Simulation summary

PBE+D3(BJ) predicts that Br at the Te position (Br_Te) (site 2 of 2) in ordered GaTe0.25Se0.625S0.125 (space group P3m1, #156) (doped with 16.7% bromine) has a lattice parameter a of 3.825 Å, a unit cell dimension c of 32.07 Å, an average distance from the dopant site to its 3 nearest neighbors of 2.644 Å and a relative variation of the volume per atom of -0.650 %.